Computed values

## SrCa3Mn3TiO12 in Amm2
r²SCAN+U results
net magnetic moment: 0.00 μB per atom